When a Ga atom (neighbours O at 1.89, 1.94, 1.99 and 2.04 Å; nearest metal Ga at 2.94 Å; 2.64 Å from the defect) with the most spin in its sphere at an O vacancy holding one H (charge 0; as H on metal; the missing O was bonded to 3 Ga; nearest metals Ga at 1.8 Å, Ga at 2.0 Å, Ga at 2.6 Å, Ga at 2.7 Å and Ga at 3.0 Å) in a-Ga2O3 is calculated with r²SCAN (remark: not checked against measurements; a learned potential made the glass; it may ionize in a larger cell; this method's Ga and In couplings were 30 to 70% too small in two measured radicals; the isotropic part lacks core polarization; this form is never the stable one in HSE06), the isotropic ⁶⁹Ga hyperfine coupling is 2743 MHz, the principal ⁶⁹Ga hyperfine value (smallest in size) is 2697 MHz, the principal ⁶⁹Ga hyperfine value (middle in size) is 2700 MHz and the principal ⁶⁹Ga hyperfine value (largest in size) is 2834 MHz.

We ran LAK on r2SCAN geometries on a Ga atom (neighbours O at 1.83, 1.83, 1.85 and 1.88 Å; nearest metal Zn at 3.06 Å; 3.59 Å from the defect) at interstitial H (charge 0; as H on metal; nearest metals Zn at 1.7 Å, Zn at 1.8 Å, Ga at 3.1 Å, Zn at 3.4 Å and Ga at 3.6 Å) in underdense amorphous InGaZnO4 of density 5.53 g/cm³ (remark: a learned potential made the glass; the structure isn't a minimum in HSE06; the isotropic part lacks core polarization; this form is never the stable one in HSE06) and found that its isotropic ⁶⁹Ga hyperfine coupling is -60.6 MHz, its principal ⁶⁹Ga hyperfine value (smallest in size) is -59.6 MHz, its principal ⁶⁹Ga hyperfine value (middle in size) is -60.5 MHz and its principal ⁶⁹Ga hyperfine value (largest in size) is -61.7 MHz.

When a Ga atom (neighbours O at 1.82, 1.90, 1.91 and 1.92 Å; nearest metal Ga at 3.04 Å; 1.59 Å from the defect) at an O vacancy (charge +1; the missing O was bonded to 3 Ga; nearest metals Ga at 1.6 Å, Ga at 2.0 Å, Ga at 2.1 Å, Zn at 3.1 Å and Ga at 3.1 Å) in Ga-Zn-O in the amorphous phase (Ga:Zn at. ratio 5:1) is calculated with r²SCAN (remark: not checked against measurements; a learned potential made the glass; this method's Ga and In couplings were 30 to 70% too small in two measured radicals; the isotropic part lacks core polarization; this form is never the stable one in HSE06), the isotropic ⁶⁹Ga hyperfine coupling is 129 MHz, the principal ⁶⁹Ga hyperfine value (smallest in size) is 118 MHz, the principal ⁶⁹Ga hyperfine value (middle in size) is 120 MHz and the principal ⁶⁹Ga hyperfine value (largest in size) is 149 MHz.